crystal & symmetry & theory & average distance from Zn to its 8 nearest neighbors [Å] \\
\hline
V$_6$Mo$_3$Al$_2$Zn & Immm & DFT-PBEsol & 2.600 \\
V$_3$Co$_6$ZnGa$_2$ & Immm & DFT-r2SCAN & 2.477 \\